Computed values

formula, case, theory, remark, net Mo growth per cycle (100 °C) [atoms/nm²], net Mo growth per cycle (200 °C) [atoms/nm²], net Mo growth per cycle (300 °C) [atoms/nm²], net Mo growth per cycle (400 °C) [atoms/nm²]
"thermal ALD of Mo on Mo(110) from Mo(N(CH3)2)4, then O2, then CH3OH", "doses: 10 Pa for 2 s then 100 Pa for 10 s then 100 Pa for 10 s, with 5 s purges", a mean-field microkinetic model on r²SCAN+rVV10//rev-vdW-DF2 (worse than guessing on published processes), "this model missed its lab check; the model has no sink for the precursor's carbon, so any that stays limits growth; saturation is unsure, as dense layers rebuild the surface; no growth of Mo, with solid MoO2 favoured; that may be false, as this functional puts deposition too far uphill", 0.00, 0.00, 0.00, 0.00